Relaxed structures from a DFT study of the gas-phase protolysis MoHCp2F + HF → MoCp2F2 + H2

They can include metastable forms and fragments. Learned potentials proposed many of the starting structures.

The reactants' complex (10 C, 2 F, 12 H and 1 Mo atoms, singlet), relaxed in ωB97X-D3(BJ):
25
pbc="F F F"
Mo 0.262 0.086 -0.173
C -0.267 0.048 -2.42
H 0.436 0.313 -3.207
C -1.194 0.925 -1.808
H -1.237 2 -1.973
C -1.929 0.229 -0.82
H -2.704 0.651 -0.183
C -1.465 -1.134 -0.85
H -1.884 -1.954 -0.273
C -0.426 -1.248 -1.83
H 0.094 -2.155 -2.13
C 1.335 0.525 1.865
H 1.581 1.554 2.121
C 0.085 -0.091 2.103
H -0.742 0.339 2.665
C 0.143 -1.389 1.483
H -0.626 -2.153 1.551
C 1.415 -1.539 0.841
H 1.789 -2.422 0.328
C 2.15 -0.333 1.088
H 3.16 -0.117 0.748
F 0.463 2.139 -0.088
H 1.627 0.277 -1.093
F -1.415 2.831 1.309
H -0.65 2.619 0.746
